Simulation summary

r2SCAN run on TaMnCu6 in P4/mmm (remark: without LO-TO splitting) finished: highest phonon wavenumber at q = 0 (without LO–TO splitting) = 266 cm^-1
PET-OMat-S (machine-learned potential) run on LiHf2Cl6 in P-31m, at 1.5 GPa finished: mean atomic volume = 21 Å³/atom
r2SCAN run on copper silver sulfide in Cmcm finished: maximum first-shell bond length around sulfur = 2.440 angstrom
EAM (force field) run on Au5 Fe1 Pd1 Pt1 in Pmm2 (remark: not the ground state) finished: incompressibility = 182 GPa
r2SCAN run on Al2 S1 Te2 in Imm2 finished: crystal density = 3.827 g/cm³, mean NN distance = 2.378 angstrom, lattice constant a = 4.144 angstrom, lattice parameter b = 12.06 angstrom, lattice parameter c = 5.924 angstrom, average first-shell bond length around the Al site = 2.197 angstrom
GW (G₀W₀@r²SCAN) run on Mn1 Na2 Se4 Si1 in P-4, biaxially strained by -0.5% in the (100) plane finished: calculated energy gap = 3.2 eV
optB88-vdW run on C18H16S2 in P21/c (remark: doubtful) finished: hole conductivity effective mass (directional harmonic mean) = 2.910 m_e
HSE06+D3 run on oxygen in P42/mnm, under an applied pressure of 8 GPa finished: calculated energy gap = 2.5 eV
CHGNet 0.3.0 (machine-learned potential) run on Fe1 La2 Sc1 Se6 in Fm-3m, under an applied pressure of 3 GPa finished: mean atomic volume = 22 Å³/atom
rMS-RPBEl run on Pt2 Se7 Te1 Zr2 in P3m1 finished: average DOS within approximately ±0.4 eV of the Fermi level = 0.198 states/eV per atom
PBEsol run on S2 Se2 V5 in C2/m, biaxially strained by +2.4% in the (001) plane finished: calculated energy gap = 0.0 eV
EAM (force field) run on Ta1 Ti1 W4 in C2/m, under uniaxial strain of -1.6% in the [010] direction finished: mean atomic volume = 16 Å³/atom